Calculated properties

CH2C(C)CH adsorbed on the Al/Ru termination of RuAl(110) was studied in rev-vdW-DF2, where its minimum adsorbate–surface C–Ru distance equals 1.86 Å, its minimum adsorbate–surface C–Al distance equals 2.18 Å, its longest intra-adsorbate C-C bond length equals 1.49 Å and its maximum C-H bond length within the adsorbate equals 1.11 Å.
Zn at the Al position in wurtzite aluminium nitride (charge 0, spin 1/2, about C3v symmetry, nucleus: Al with 4 N at 1.89 to 1.90 Å, 2.89 Å from the atom with the most spin) was studied in DD-PBE0 on HSE06 geometries, where its ²⁷Al nuclear quadrupole coupling constant (NQCC) equals 1.33 MHz and its site spin magnetisation (Voronoi-cell integration) equals -0.003 electrons.
Within PBEsol on HSE06 geometries, Ir in an interstitial position in monoclinic hafnium dioxide (charge +2, spin 1/2, about Ci symmetry, nucleus: Hf with 7 O at 2.04 to 2.25 Å and 1 Ir at 2.58 Å, 2.58 Å from the atom with the most spin, mean of 2 alike) is found to have a site spin magnetisation (Voronoi-cell integration) of -0.003 electrons.
Within LAK on r2SCAN geometries, a Ga atom (bonded to 4 O at 1.80 to 1.89 Å) in In-Ga-Zn oxide (amorphous, 1:4:1 metal atomic ratio) (sample 6, generated by quenching, no defect introduced) (remark: such values missed their lab check; a learned potential made the glass; the sign means little, as η is near 1) is found to have a ⁷¹Ga quadrupole coupling constant (C_Q) of 11.2 MHz.
Within PBEsol on rescaled r2SCAN geometries, an isolated [2-1-10] wire in vacuum, 1.18 nm in diameter, of intermetallic Pt2Al3 (P-3m1) (29 atoms per unit cell, composition Al17Pt12) (remark: partly reconstructed from the ideal cut) is found to have a Fermi-level DOS per atom of 0.383 states/(eV atom).
The etch step *TiBr3 + *Br → TiBr4(g) (the Ti is an adatom, and takes Br from the terrace) on Ti(0001) with a terrace Br density of 3.4 per nm² (1.19 nm² slab cell) was studied in transition-state theory on RPBE//r2SCAN+rVV10 (remark: not checked against measurements; its electronic state is in doubt; r2SCAN+rVV10's magnetism here may be an artefact; the products lie above the transition state; the saddle may be that of another motion), where its log10 k_f (s⁻¹) at 25 °C, from an intermediate over the barrier equals 6.6, its log10 k_f (s⁻¹) at 250 °C, from an intermediate over the barrier equals 9.0 and its log10 k_f (s⁻¹) at 600 °C, from an intermediate over the barrier equals 10.3.
Within r2SCAN molecular dynamics, one impact of a neutral 25 eV Ar atom on bare Ru(0001) (incident along the normal, on a line that passes 0.77 Å from Ru at the top and 1.30 Å from Ru 2.0 Å below the top, slab at 0 K) (remark: one trajectory, not a mean) is found to have an E_kin of the remaining atoms at the final time step (304 fs) of 4.25 eV, a ΔE_pot(t_end = 304 fs) of 5.61 eV and an E_diss (damping into the surrounding solid, end of the 304 fs run) of 3.76 eV.
Within rev-vdW-DF2, an ordered monolayer of the amine C8H19N (R-NH2 → RNH2*, R = octyl) on bare Al(111) surface (grafting density 4.15 molecules/nm², 2 per simulation cell) (remark: not checked against measurements; a thicker slab binds a little more weakly) is found to have a SAM formation energy per molecule vs the unfunctionalized surface and gas-phase precursor (negative if exothermic) of -1.26 eV and a reaction energy per unit area relative to the uncoated surface and gas-phase molecules (negative = favorable) of -5.2 eV/nm².
Within r2SCAN+rVV10, a free-standing (01-11) film of 6 cation layers cut from hexagonal (P-3m1) La2O3 (indexed on a 3.9 × 3.9 × 6.1 Å cell, at +2% biaxial strain, bare) (remark: not checked against measurements) is found to have a specific surface energy (mean of both faces, relative to the equally strained crystal) of 0.96 J/m², an energy relative to the bulk hexagonal (P-3m1) phase without strain of 294.8 meV per cation, an energy of the equally strained crystal that it was cut from relative to the bulk hexagonal (P-3m1) phase without strain of 10.6 meV per cation and a magnitude of the vacuum-level step across the film of 0.00 eV.
Within DD-PBE0 on HSE06 geometries, a N–Be defect pair (N_C–Be_C) in diamond (carbon) (charge 0, spin 1/2, about Cs symmetry, nucleus: C with 3 C at 1.49 to 1.51 Å and 1 Be at 1.77 Å, with the most spin) is found to have an A_iso(¹³C) of 77.8 MHz, an anisotropic ¹³C HFC A_aniso (A∥ = A_iso + 2A_aniso) of 41.7 MHz and a site spin magnetisation (Voronoi-cell integration) of 0.339 electrons.
Within harmonic transition-state theory on RPBE//rev-vdW-DF2, the reaction CH2NH* → CH2* + NH* on Al-terminated D0₂₃-ZrAl3(110) is found to have a log₁₀ of the forward rate constant k_f (s⁻¹) at 200 °C of 3.0, a log₁₀ of the forward rate constant k_f (s⁻¹) at 300 °C of 4.9, a log₁₀ of the forward rate constant k_f (s⁻¹) at 400 °C of 6.2, a log10(k_rev/s⁻¹) at 300 °C, per site at unit coverages of -7.5 and a log10 of the reactive uptake coefficient per gas-surface collision at T = 300 °C of -3.9.
Within r2SCAN+rVV10, a single Mn adatom on Cu(100) under 1.5% of biaxial tension is found to have a ΔE_ex (exchange with a surface atom) of -0.081 eV.
W randomly substituted for Al in nickel monoaluminide (Pm-3m) (mean over directions with stationary atoms, defect-to-lattice-site ratio 2.8:100, or 6% of the aluminum positions) was studied in LDA + Kubo-Greenwood on PBEsol geometries, where its ρ_0 equals 48.3 micro-ohm cm and its ρ_res/c (c = defect concentration) equals 17 μΩ cm per % of sites.
Within RPBE ΔSCF on r2SCAN+rVV10 geometries, a surface Pd atom (bonded to H and 9 Pd, and to Si of the adsorbate; 0.1 Å above the adsorbate-free surface's top heavy atom; one of 4 alike) beside reacted Si2H6 (split into 2 × SiH (on Pd) and 4 × H (on Pd)) on clean Pd(111) surface (adsorption density 0.95 nm⁻²) (remark: its lab check passed, but had no case like this; other products may be lower) is found to have a Pd 3d5/2 BE (vs. E_F, one-point calibration to experiment) of 336.04 eV and a Pd 3d5/2 CLS relative to the substrate component of 0.95 eV.
An Y–Si defect pair (Y_Ge–Si_Ge) in α-quartz germanium oxide (P3_121) (net charge -1 e) was studied in r2SCAN (remark: such values missed their lab check), where its ΔE_B(O 1s) w.r.t. perfect bulk (initial-state approx., 1 atom, 0.8 Å from defect center) equals -2.49 eV, its ΔE_B(O 1s) w.r.t. perfect bulk (initial-state approx., 1 atom, 2.3 Å from defect center) equals -0.85 eV, its ΔE_B(O 1s) w.r.t. perfect bulk (initial-state approx., 1 atom, 2.5 Å from defect center) equals -2.13 eV, its ΔE_B(O 1s) w.r.t. perfect bulk (initial-state approx., 1 atom, 2.7 Å from defect center) equals -0.92 eV, its ΔE_B(O 1s) w.r.t. perfect bulk (initial-state approx., 1 atom, 3.0 Å from defect center) equals -0.84 eV and its ΔE_B(O 1s) w.r.t. perfect bulk (initial-state approx., 1 atom, 3.3 Å from defect center) equals -2.10 eV.
Within HSE06 ΔSCF on r2SCAN+rVV10 geometries, an In atom (in C2H6In; bonded to 2 C, and to 2 O of the surface) of the adsorbed product of the step O-H* + InMe3 → O-InMe2* + CH4 on hydroxylated wurtzite ZnO(10-10) (OH_t 3.0 nm⁻², OH_br 3.0 nm⁻², H2O 3.0 nm⁻²) (adsorption density 0.75 nm⁻²) (remark: its lab check passed, but had no case like this; its calibration, in a metal, may not carry over; the product may have lower forms) is found to have a BE(In 3d5/2) relative to E_vac of the surface prior to adsorption (single-line experimental calibration) of 449.49 eV.
The etch step (*O)2SiF2 + H2O(g) → (*O)SiF2(OH) + *OH (H2O breaking the Si-O back bond; once the site has reacted with 1 HF) on α-cristobalite SiO2(101) with 4.9 × 10¹⁴ NH2 cm⁻² (A_cell = 1.63 nm²) was studied in RPBE//r2SCAN+rVV10 (remark: not checked against measurements; the surface is metastable, as it has a lower form), where its adsorption energy E_ads before reaction (negative = exothermic) equals -0.08 eV, its reaction energy from separated reactants to product equals 0.61 eV and its net energy change from non-interacting reactants to product at the preferred site among those tested equals 0.01 eV.
Within HSE06 on r2SCAN geometries, a Zn atom (bonded to 4 O and 1 H; to 4 O without the defect; 1.91 Å from the defect) at an O vacancy holding one H (charge -1; as H on metal; the missing O was bonded to 1 In, 1 Ga and 2 Zn; nearest metals Zn at 1.3 Å, Ga at 1.9 Å, Zn at 1.9 Å, In at 2.6 Å and Ga at 3.2 Å) in a-InGaZnO4 (cooling rate 3 K/ps) (remark: such values missed their lab check; a learned potential made the glass; it may ionize in a larger cell; metals trap two of the electrons, and in HSE06 such forms are almost never as stable as charge +1) is found to have a QCC C_Q for Zn-67 of 20.4 MHz.
a shorted capacitor of wurtzite Al0.67Sc0.33N (0001) between W(110) electrodes (8 cation planes thick, ordered alloy with zigzag chains of the rarer cation, bcc W strained to fit the film, abrupt single-domain model, with 2/3 N added for each outermost cation at its top interface, polarized away from the top interface) was studied in HSE06 band edges on the r2SCAN+rVV10 line-up (remark: this method missed its lab check; an electrode reconstructed), where its electron barrier Φ_e at the interface with negative bound polarization charge equals 2.24 eV, its electron Schottky barrier height with polarization pointing toward the interface equals 1.77 eV, its hole Schottky barrier height with polarization pointing away from the interface equals 1.92 eV and its Φ_p (P pointing toward the interface) equals 2.39 eV.
Within HSE06 on r2SCAN+rVV10 geometries, Sc-substituted Pbca HfO2 (antipolar orthorhombic), Sc/(all cations) = 6.25%, compensating O vacancy site fraction = 1.56% (in-plane cell vectors of the polar phase's (001) plane scaled by +2% biaxial strain, own orientation of lowest energy, one special quasi-random Hf30Sc2O63 cell) (remark: not checked against measurements) is found to have a ΔE vs. polar Pca21 film of -14.6 meV per formula unit.
An O atom (bonded to 2 Ga and 1 Zn; 2.99 Å from the defect) at an O vacancy holding one H (charge +1; as H on metal; the missing O was bonded to 1 In and 2 Ga; nearest metals Ga at 1.8 Å, Ga at 2.2 Å, In at 3.3 Å, In at 3.4 Å and Ga at 3.5 Å) in In-Ga-Zn oxide (amorphous, 1:2:1 metal atomic ratio) was studied in LAK on r2SCAN geometries (remark: such values missed their lab check; a learned potential made the glass), where its ¹⁷O quadrupole coupling constant (C_Q) equals 3.68 MHz.
An In atom (bonded to 5 O and 1 H; to 6 O without the defect; 2.00 Å from the defect) at an O vacancy holding one H (charge -1; as H on metal; the missing O was bonded to 2 In and 2 Zn; nearest metals In at 2.2 Å, In at 2.3 Å, Zn at 2.4 Å, Ga at 2.9 Å and Zn at 3.0 Å) in In-Ga-Zn oxide (amorphous, 2:1:3 metal atomic ratio) was studied in LAK on r2SCAN geometries (remark: such values missed their lab check, which had only other elements; a learned potential made the glass; it may ionize in a larger cell; metals trap two of the electrons, and in HSE06 such forms are almost never as stable as charge +1), where its ¹¹⁵In quadrupole coupling C_Q (eQV_zz/h) equals -167 MHz.
Within ωB97M-V/SMD//B3LYP-D4, the aqueous cleavage of the B-O bond of B(OH)2-OSi(OH)3 (a cluster model of borosilicate glass) by OH⁻ (1 further explicit water, etchant at 1 mol/L, associative path) (remark: this method missed its lab check; with so few waters the barrier may be far off) is found to have an electronic part (gas phase) of the Gibbs activation barrier at 25 °C of 59.6 kJ/mol, a continuum solvation correction ΔΔG_solv to the free-energy barrier at 25 °C of -7.5 kJ/mol, a zero-point energy contribution to the Gibbs free energy of activation at 25 °C of -2.9 kJ/mol, a thermal enthalpy component of the free energy barrier at 25 °C of 0.7 kJ/mol and an entropic contribution (−TΔS‡) to the Gibbs free energy of activation at 25 °C of -2.2 kJ/mol.
an O vacancy near the interface of amorphous Al2O3 on ZnO(11-20) (2.3 Å into the ZnO from interface 1, total charge +2, reaction: H in the O vacancy + H on a nearby anion → the vacancy + H2) was studied in HSE06 (remark: one path at one site in one model; the end was held apart, and is no minimum; the H2 is bound to the site; a doubtful saddle; no saddle lies above both ends; not checked against measurements), where its reverse energy barrier equals 0.00 eV.
AlH2(CH3) adsorbed on Al-terminated Ni2Al3(10-11) was studied in optB88-vdW//rev-vdW-DF2 (remark: the same calculation in rev-vdW-DF2 missed its lab check on binding energies), where its Gibbs free energy change on adsorption (harmonic) at 200 °C and 10 Pa equals -1.00 eV, its Gibbs free energy change on adsorption (harmonic) at 300 °C and 10 Pa equals -0.74 eV and its Gibbs free energy change on adsorption (harmonic) at 400 °C and 10 Pa equals -0.49 eV.
Nb single atom on defective free-standing 1H-WSe2 monolayer with a seven-atom vacancy (1 W + its 6 Se neighbours) (at the saddle point for penetration through the sheet) was studied in r2SCAN+rVV10 (remark: the top is a crossing of two electronic states), where its sheet deformation energy equals 1.30 eV.
An O atom (bonded to 3 Ga; 3.73 Å from the defect) at an O vacancy holding one H (charge +1; as H on metal; the missing O was bonded to 2 Ga and 1 Zn; nearest metals Zn at 1.7 Å, Ga at 1.8 Å, Ga at 3.1 Å, Ga at 3.3 Å and Ga at 3.3 Å) in amorphous Ga-Zn oxide (Ga:Zn = 2:1) was studied in r2SCAN (remark: not checked against measurements; a learned potential made the glass; without the cell's charged background, about 0.2 eV higher per unit of positive charge; with the core hole its sign may differ), where its initial-state O 1s core-level shift (CLS) from the mean O binding energy in the defect-free film equals -0.02 eV and its change in the atom's initial-state O 1s binding energy on introducing the defect equals -0.09 eV.
Within r2SCAN ΔSCF on r2SCAN+rVV10 geometries, an I atom (bonded to Hf, and to Ti of the surface; one of 3 alike) of intact adsorbed HfI4 on hydroxylated anatase TiO2(001), with 4.7 terminal OH per nm² (coverage 0.78 per nm²) (remark: its lab check passed, but had no case like this; the real surface's full reconstruction is left out) is found to have a BE(I 3d5/2) relative to E_vac of the surface prior to adsorption (single-line experimental calibration) of 624.73 eV.
the reaction NiCp(NO)(g) + 12/5 SiH2Cl2(g) → NiSi(s) + 4/5 CpH(g) + 7/5 SiCl2(g) + CO(g) + 2 HCl(g) + NH3(g) was studied in RPBE//rev-vdW-DF2 (remark: this method missed its lab check, putting depositions too far uphill), where its reaction energy (electronic) equals 0.69 eV, its Gibbs free energy change at 200 °C for gaseous reactants and products each at 1 bar equals -1.24 eV, its Gibbs free energy change at 300 °C for gaseous reactants and products each at 1 bar equals -1.65 eV and its Gibbs free energy change at 400 °C for gaseous reactants and products each at 1 bar equals -2.05 eV.
Within ωB97X-D3(BJ), the association complex formed by PtCl2(CO)2 and Ga(CH3)3 in the gas phase before they exchange ligands to yield Pt(CH3)Cl(CO)2 and Ga(CH3)2Cl (calculated as a singlet) is found to have an entropy relative to the separated reactants at 298 K and 1 bar of -167.1 J/(mol K) and a total Hirshfeld charge of the reactant 1 fragment of 0.25 e.
C on Si's site next to C on Si's site in 4H-SiC (P63mc) (4H polytype, charge +1, C1 symmetry, local vibrational mode: the 2nd highest of 5) was studied in RPBE at r2SCAN's lattice (remark: may lie within the host's longitudinal optical band), where its harmonic vibrational frequency equals 986 1/cm.
Within rev-vdW-DF2//r2SCAN+rVV10, the reaction Ga* + 3 F* + 3 Hacnac(g) → Ga vacancy + Ga(acnac)3(g) + 3 HF(g) (acnac = 4-iminopent-2-en-2-olate) at a top Ga atom (originally bonded to 5 F) on GaF3(01-12) at its fivefold site (2.01 nm² slab cell) (remark: r2SCAN+rVV10 missed its lab check on which materials etch) is found to have an overall reaction energy per atom removed of 3.22 eV.